Sr5Ta4O15 in P-3m1
functional: DD-RSH-CAM with spin-orbit coupling
calculated band gap Eg: 5.55 eV
lab value: band gap = 4.75 eV (hexagonal, powder)

Ag2Te2Se in R-3m, rhombohedral
functional: HSE06 hybrid DFT
calculated band gap Eg: 0.00 eV